First-principles data

formula & space group & case & functional & median mean free path Λ of thermal energy carriers [nm] & median group velocity of heat-carrying phonons [km/s] & κ-weighted median phonon relaxation time [ps] \\
\hline
SnPtF$_6$ & C2/m, #12 & temperature: 300 K & r²SCAN+rVV10 & 9.4 & 2.0 & 4.4 \\
wurtzite indium monophosphide & - & temperature: 300 K & r²SCAN+rVV10 & 550 & 2.3 & 300 \\
211 MAX phase AlTa$_2$C & - & temperature: 300 K & r2SCAN & 100 & 2.4 & 44 \\
rhombohedral gold chromium sulfide (AuCrS2) & R-3m, No. 166 & at 300 K & r2SCAN & 93 & 2.9 & 32 \\
SrBa$_5$Te$_6$ & C2/m, #12 & temperature: 300 K & r²SCAN+rVV10 & 33 & 1.6 & 17 \\
Ba$_7$SnB$_6$O$_{18}$ & R$\bar{3}$, #148 & temperature: 300 K & r2SCAN & 21 & 2.1 & 7.7 \\
alpha-quartz-type boron orthophosphate & - & temperature: 600 K & r2SCAN & 12 & 4.5 & 2.5 \\
ScOI (scandium oxyiodide) & C2/m, #12 & temperature: 600 K & r²SCAN+rVV10 & 3.7 & 2.2 & 2.2 \\
Mn$_3$CoO$_8$ & R$\bar{3}$m, #166 & temperature: 300 K & r²SCAN+U+rVV10 & 100 & 5.1 & 17 \\
SrLiN & P4$_2$/mmc, #131 & temperature: 600 K & r2SCAN & 14 & 2.8 & 5.6 \\
GaZn$_2$CuS$_4$ & I$\bar{4}$2m, #121 & temperature: 300 K & r2SCAN & 310 & 2.9 & 100 \\
AlFeTeO$_6$ & P$\bar{3}$1c, #163 & temperature: 600 K & r²SCAN+U & 18 & 4.0 & 4.0 \\